Simulation summary

CaRuO₄ in I4₁/amd, tetragonal, temp. 300 K
functional: r²SCAN
median free path of the heat carriers: 11 nm
median group velocity of heat-carrying phonons: 2.6 km s⁻¹
median τ of heat-carrying phonons: 3.9 ps

Hf₂Pt₂InBi in I4̄2d, tetragonal, temp. 300 K
functional: r²SCAN
median free path of the heat carriers: 70 nm
median group velocity of heat-carrying phonons: 2.0 km s⁻¹
median τ of heat-carrying phonons: 28 ps

Ni₂ScTaO₆ in R3, rhombohedral, temp. 300 K
functional: r²SCAN+U
median free path of the heat carriers: 84 nm
median group velocity of heat-carrying phonons: 3.3 km s⁻¹
median τ of heat-carrying phonons: 19 ps

TlAs2O6 in P-31m, at 300 K
functional: r²SCAN
median free path of the heat carriers: 14 nm
median group velocity of heat-carrying phonons: 2.4 km s⁻¹
median τ of heat-carrying phonons: 3.8 ps

4H-ZnSe in P6₃mc, hexagonal, temp. 300 K
functional: r²SCAN
median free path of the heat carriers: 120 nm
median group velocity of heat-carrying phonons: 2.2 km s⁻¹
median τ of heat-carrying phonons: 56 ps

FrAs₄O₆Cl in P6/mmm, hexagonal, temp. 300 K
functional: r²SCAN+rVV10
median free path of the heat carriers: 5.7 nm
median group velocity of heat-carrying phonons: 3.0 km s⁻¹
median τ of heat-carrying phonons: 1.7 ps

Ba₃SnP₃ in P2₁/c, monoclinic, temp. 600 K
functional: r²SCAN+rVV10
median free path of the heat carriers: 12 nm
median group velocity of heat-carrying phonons: 1.9 km s⁻¹
median τ of heat-carrying phonons: 4.8 ps

MnFeGaO₄ in Imma, orthorhombic, temp. 600 K
functional: r²SCAN+U
median free path of the heat carriers: 52 nm
median group velocity of heat-carrying phonons: 3.7 km s⁻¹
median τ of heat-carrying phonons: 12 ps

Y3ScO6 in R-3, at 300 K
functional: r²SCAN
median free path of the heat carriers: 96 nm
median group velocity of heat-carrying phonons: 3.5 km s⁻¹
median τ of heat-carrying phonons: 25 ps

MnFeTi(PO4)3 in R3c, at 600 K
functional: r²SCAN+U
median free path of the heat carriers: 13 nm
median group velocity of heat-carrying phonons: 3.7 km s⁻¹
median τ of heat-carrying phonons: 2.1 ps

CdGeO3 perovskite in Pnma, at 300 K
functional: r²SCAN
median free path of the heat carriers: 64 nm
median group velocity of heat-carrying phonons: 3.3 km s⁻¹
median τ of heat-carrying phonons: 14 ps

CdZnSn₂Sb₄ in I4̄, tetragonal, temp. 300 K
functional: r²SCAN+rVV10
median free path of the heat carriers: 190 nm
median group velocity of heat-carrying phonons: 1.8 km s⁻¹
median τ of heat-carrying phonons: 98 ps

Ga₅P₃Te₂S in Pmm2, orthorhombic, temp. 600 K
functional: r²SCAN
median free path of the heat carriers: 64 nm
median group velocity of heat-carrying phonons: 2.2 km s⁻¹
median τ of heat-carrying phonons: 26 ps

NaInSe₂ in R3̄m, rhombohedral, temp. 300 K
functional: r²SCAN
median free path of the heat carriers: 6.3 nm
median group velocity of heat-carrying phonons: 1.8 km s⁻¹
median τ of heat-carrying phonons: 3.8 ps

Y₆MnSi₂S₁₄ in P3, trigonal, temp. 600 K
functional: r²SCAN
median free path of the heat carriers: 16 nm
median group velocity of heat-carrying phonons: 3.1 km s⁻¹
median τ of heat-carrying phonons: 4.5 ps

CuIn₂PS₂ in I4̄m2, tetragonal, temp. 300 K
functional: r²SCAN
median free path of the heat carriers: 170 nm
median group velocity of heat-carrying phonons: 2.4 km s⁻¹
median τ of heat-carrying phonons: 83 ps

double perovskite Ca₂FeOsO₆ in P2₁/c, monoclinic, temp. 300 K
functional: r²SCAN+U
median free path of the heat carriers: 34 nm
median group velocity of heat-carrying phonons: 3.3 km s⁻¹
median τ of heat-carrying phonons: 8.1 ps

NiGa₂Cl₈ in C2/c, monoclinic, temp. 300 K
functional: r²SCAN+U+rVV10
median free path of the heat carriers: 11 nm
median group velocity of heat-carrying phonons: 1.7 km s⁻¹
median τ of heat-carrying phonons: 6.1 ps

SrNi₂(AsO₄)₂ in R3̄, rhombohedral, temp. 300 K
functional: r²SCAN+U
median free path of the heat carriers: 2.1 nm
median group velocity of heat-carrying phonons: 2.2 km s⁻¹
median τ of heat-carrying phonons: 1.2 ps

Y₃FeO₆ in Cmc2₁, orthorhombic, temp. 600 K
functional: r²SCAN+U
median free path of the heat carriers: 21 nm
median group velocity of heat-carrying phonons: 3.3 km s⁻¹
median τ of heat-carrying phonons: 4.9 ps

BaMn(AsO₄)₂ in C2/m, monoclinic, temp. 600 K
functional: r²SCAN+U
median free path of the heat carriers: 1.1 nm
median group velocity of heat-carrying phonons: 2.3 km s⁻¹
median τ of heat-carrying phonons: 0.52 ps

ordered Mg₀.₅Hg₀.₅S in Cm, monoclinic, temp. 300 K
functional: r²SCAN
median free path of the heat carriers: 9.7 nm
median group velocity of heat-carrying phonons: 2.0 km s⁻¹
median τ of heat-carrying phonons: 3.5 ps

MnRuO₄ in I4₁md, tetragonal, temp. 300 K
functional: r²SCAN+U
median free path of the heat carriers: 68 nm
median group velocity of heat-carrying phonons: 4.1 km s⁻¹
median τ of heat-carrying phonons: 15 ps

ordered Sr₀.₇₅Ca₀.₂₅Te in Cmmm, orthorhombic, temp. 600 K
functional: r²SCAN+rVV10
median free path of the heat carriers: 16 nm
median group velocity of heat-carrying phonons: 1.8 km s⁻¹
median τ of heat-carrying phonons: 8.4 ps

SrCaZnAsP in Cmc2₁, orthorhombic, temp. 300 K
functional: r²SCAN
median free path of the heat carriers: 33 nm
median group velocity of heat-carrying phonons: 2.5 km s⁻¹
median τ of heat-carrying phonons: 11 ps

orthorhombic PdS₂ in Pbca, orthorhombic, temp. 300 K
functional: r²SCAN+rVV10
median free path of the heat carriers: 91 nm
median group velocity of heat-carrying phonons: 3.3 km s⁻¹
median τ of heat-carrying phonons: 29 ps

SrB₂C₂ in I4/mcm, tetragonal, temp. 600 K
functional: r²SCAN
median free path of the heat carriers: 11 nm
median group velocity of heat-carrying phonons: 6.6 km s⁻¹
median τ of heat-carrying phonons: 1.5 ps

Sn₅O₆ in P2₁/c, monoclinic, temp. 600 K
functional: r²SCAN+rVV10
median free path of the heat carriers: 19 nm
median group velocity of heat-carrying phonons: 1.9 km s⁻¹
median τ of heat-carrying phonons: 8.9 ps

MgAl2Se4 in I-42m, at 600 K
functional: r²SCAN+rVV10
median free path of the heat carriers: 33 nm
median group velocity of heat-carrying phonons: 2.3 km s⁻¹
median τ of heat-carrying phonons: 13 ps

GaSiPS in P3m1, trigonal, temp. 600 K
functional: r²SCAN+rVV10
median free path of the heat carriers: 66 nm
median group velocity of heat-carrying phonons: 3.2 km s⁻¹
median τ of heat-carrying phonons: 22 ps

Y(CN₂)F in Cmcm, orthorhombic, temp. 600 K
functional: r²SCAN
median free path of the heat carriers: 7.3 nm
median group velocity of heat-carrying phonons: 3.4 km s⁻¹
median τ of heat-carrying phonons: 2.0 ps

Cu₃MoS₄ in P4̄3m, cubic, temp. 600 K
functional: r²SCAN
median free path of the heat carriers: 19 nm
median group velocity of heat-carrying phonons: 1.9 km s⁻¹
median τ of heat-carrying phonons: 9.9 ps